Calculated properties

r2SCAN run on Ba2YReO6 [Fm-3m], (100) surface finished: surface formation energy = 1.14 J/m2
r2SCAN, from the Fermi surface run on cubic niobium carbide finished: directionally averaged Drude plasma energy = 7.71 eV
HSE06+D3 run on NaLi3(NH2)4 [I-4] finished: computed band gap Eg = 4.37 eV
HSE06 run on BaBi2O6 [P-31m, No. 162] finished: computed smallest direct gap = 2.85 eV [experiment: optical gap = 2.6 eV (diffuse reflectance)]
r2SCAN run on O2Ti4Zn [Cmcm, No. 63] (remark: the magnetic order is undecided) finished: maximum atomic magnetic moment μ_max = 0.31 μB, magnetisation μ0M = 0.00 T, spin polarization ratio at the Fermi energy (absolute value) = 0.00 %, energy by which FM order is favored over the best competing order = -5 meV per magnetic atom
r2SCAN+rVV10 run on IrSbSe4 [P21/c, No. 14] finished: incompressibility = 54 GPa
r2SCAN run on As3Cd2PSn2 [C2, No. 5] finished: high-frequency dielectric constant ε∞ (r2SCAN) = 13.74
r2SCAN+rVV10 run on MgZnPN3 [Cc] finished: density = 4.26 g/cm^3, energy above the lowest-energy combination of other phases = 1 meV per atom, atomisation energy per atom = 4.46 eV per atom